Simulation summary

CaCuGa6 (P4/mmm) by r²SCAN (remark: metallic, and in good metals electrons carry most of the heat) -> B/G ratio 2.66, longitudinal sound velocity 4.26 km/s, shear wave velocity 2.13 km/s, vm 2.39 km/s, θD 270 K, amorphous limit of the lattice thermal conductivity 0.68 W m-1 K-1
AgMnCl5 (Cc) by r2SCAN+U+rVV10 -> energy separation to the next valence band of the same spin 0.15 eV
BaLaAgSe3 (Pnma) by r2SCAN+rVV10 -> Ag–Se nearest-neighbor distance 2.60 angstrom, La–Se nearest-neighbor distance 3.05 angstrom, Ba–Se nearest-neighbor distance 3.26 angstrom
SrAgSBr (R-3m) by r2SCAN+rVV10 -> average Bader volume per Ag atom 20.8 Å³, average Bader volume per Sr atom 18.5 Å³, average Bader volume per S atom 26.4 Å³, average Bader volume per Br atom 41.5 Å³
SrAu6Bi2 (Immm) by r²SCAN -> Im ε_inter at ħω = 0.5 eV 45, Im ε_inter at ħω = 0.75 eV 41, Im ε_inter at ħω = 1 eV 37, Im ε_inter at ħω = 1.25 eV 31, Im ε_inter at ħω = 1.5 eV 27, Im ε_inter at ħω = 2 eV 21
BaLaBi (I4/mmm) by r2SCAN+rVV10 -> bulk modulus 33 GPa
Ni4GeVO8 (I-4m2) by r2SCAN+U -> Ge–O nearest-neighbor distance 1.78 angstrom, V–O nearest-neighbor distance 1.81 angstrom, Ni–O nearest-neighbor distance 2.05 angstrom
La2AlSn2 (C2/m) by r²SCAN -> Al–Sn nearest-neighbor distance 2.68 angstrom, La–Al nearest-neighbor distance 3.20 angstrom
C13H19N3S2 (P-1) by r2SCAN+rVV10 -> E_hull 178 meV/atom, atomisation energy per atom 4.52 eV/atom, theoretical density 1.33 g cm⁻³
SrIrPdGe2 (I-4m2) by r²SCAN -> Im ε_inter at ħω = 0.5 eV 61, Im ε_inter at ħω = 0.75 eV 36, Im ε_inter at ħω = 1 eV 21, Im ε_inter at ħω = 1.25 eV 18, Im ε_inter at ħω = 1.5 eV 12, Im ε_inter at ħω = 2 eV 12
YCo2SiP (I4mm) by r²SCAN -> absorption cross section per unit volume of a small sphere in water from 400 to 700 nm 17 μm²/μm³, absorption cross section per unit volume of a small sphere in water from 700 to 1350 nm 8.8 μm²/μm³
SrCu4In2 (I4/mcm) by r²SCAN -> nearest-neighbour spacing d(Cu–Cu) 2.49 angstrom, Cu–In nearest-neighbor distance 2.64 angstrom, Sr–Cu nearest-neighbor distance 3.28 angstrom
LaAuGa2Al4 (P4/mmm) by r²SCAN -> theoretical bandgap energy 0.00 eV
FeAgAl2 (P4/mmm) by r²SCAN -> bulk modulus 120 GPa
TiWC2 (R-3m) by r²SCAN -> enthalpy of formation -0.50 eV/atom
BaSi(PO4)2 (C2/m) by r2SCAN + spin-orbit coupling -> energy separation of the spin-split valence bands 0.00 meV, linear spin-splitting coefficient for holes 0.00 eV Å, conduction-band spin splitting 0.00 meV, spin-splitting coefficient αCB 0.00 eV Å
BaBiO3 (Imma) by HSE06 -> theoretical bandgap energy 0.00 eV
Tl2PdI2Cl4 (C2/m) by r2SCAN+rVV10 -> enthalpy of formation -0.80 eV/atom
Hf2Ga2Al3 (C2/m) by r²SCAN -> Hf 5d contribution to N(EF) in states per eV per Hf atom 0.49, Ga 4s contribution to N(EF) in states per eV per Ga atom 0.009, Ga 4p contribution to N(EF) in states per eV per Ga atom 0.15, Al 3p contribution to N(EF) in states per eV per Al atom 0.11
VCuZn (I4mm) by r²SCAN -> average Bader volume per V atom 11.8 Å³, average Bader volume per Cu atom 13.7 Å³, average Bader volume per Zn atom 13.8 Å³
LaPtSn (P-62m) by r²SCAN -> La 5d contribution to N(EF) in states per eV per La atom 0.32, La 4f contribution to N(EF) in states per eV per La atom 0.034, Pt 5d contribution to N(EF) in states per eV per Pt atom 0.12, Sn 5s contribution to N(EF) in states per eV per Sn atom 0.040, Sn 5p contribution to N(EF) in states per eV per Sn atom 0.14
UNiSb2 (P4/nmm) by r²SCAN -> absorption cross section per unit volume of a small sphere in water from 400 to 700 nm 16 μm²/μm³, absorption cross section per unit volume of a small sphere in water from 700 to 1350 nm 4.9 μm²/μm³
HoGa (Cmcm) by r²SCAN -> avg. Bader charge (Ho) 1.45 e, avg. Bader charge (Ga) -1.45 e
VRuB (P-62m) by r²SCAN -> elastic shear modulus 172 GPa, Young's modulus 433 GPa, Poisson's ratio ν 0.26, theoretical density 8.39 g cm⁻³, bulk modulus (K) 295 GPa, Ranganathan–Ostoja-Starzewski anisotropy index 0.07
KNpVBr6 (P-31c) by r2SCAN+U+rVV10 -> electron effective mass for density of states calculations 18 m₀, CB effective density of states at 300 K 1.9e+21 per cm³, CB1–CB2 separation within the CBM spin channel 0.00 eV, density-of-states mass md* for holes 16 m₀, VB effective density of states at 300 K 1.6e+21 per cm³, energy separation to the next valence band of the same spin 0.00 eV
Bi2O2(BO3) (Cmc2_1) by r²SCAN -> L* value 42, colour parameter a* -6, yellowness (b*) -2, chroma (C*ab) 6
HfNbB4 (Immm) by r²SCAN -> Nb quadrupolar coupling constant CQ (absolute value) 32.9 MHz, highest-frequency Nb NQR line 5.48 MHz, electric field gradient Vzz at B 0.19 ×10²¹ V/m², EFG asymmetry (B) 0.94, B quadrupolar coupling constant CQ (absolute value) 0.184 MHz, highest-frequency B NQR line 0.105 MHz
Tl3InF6 (Fm-3m) by HSE06 -> theoretical minimum direct band gap 3.68 eV, theoretical band gap including spin-orbit coupling 3.43 eV, theoretical direct gap Eg,dir with spin-orbit coupling included 3.46 eV
Sc4MoSi3 (I4/mcm) by r²SCAN -> average Bader volume per Sc atom 11.6 Å³, average Bader volume per Mo atom 19.5 Å³, average Bader volume per Si atom 25.5 Å³
La5IrAu2 (Pbam) by r²SCAN -> L* value 82, colour parameter a* -4, yellowness (b*) 18, chroma (C*ab) 18
VMoSi4 (C2/m) by r²SCAN -> volume per atom 13.0 Å^3/atom
KLiTeCl6 (P312) by r2SCAN+rVV10 -> volume per atom 28.1 Å^3/atom